DFT results

WC run on antiperovskite SnCo3C finished: V/N = 11.1 Å³/atom